TASK on r2SCAN geometries predicts that SiGe:Mn (F-43m, N_Mn = 7.3×10²⁰ cm⁻³, 3.12% of Si sites) (ordered alloy, periodic array of neutral dopants, at the undoped r2SCAN lattice, no spin-orbit coupling) (remark: not checked against measurements; its carriers are neither clearly free nor bound; the valence band edge is ill-defined) has a calculated centre of gravity of the majority-spin impurity band in the band gap above the top of the valence band of 0.24 eV, a calculated lower edge of the majority-spin in-gap impurity band relative to the VBM of 0.02 eV, a calculated top of the spin-up (majority) in-gap impurity band, referenced to the valence band top of 0.55 eV, an occupation of the spin-up (majority) impurity band in the bandgap of 4 %, a weight of the majority-spin in-gap impurity states on the Mn site of 18 % and a contribution of the atoms neighboring Mn to the majority-spin in-gap impurity band of 30 %.